wurtzite AlN with 16.7% Zn and 16.7% Ti on the cation sublattice, (0001) film at +2% biaxial strain, one quasi-random Al32Zn8Ti8N48 cell, uniform polarization reversal through the layered hexagonal structure
functional: r²SCAN+rVV10
mean anion travel with respect to the cation sublattice: 1.076 angstrom
anion effective charge Z_eff averaged over its displacement: -3.06 e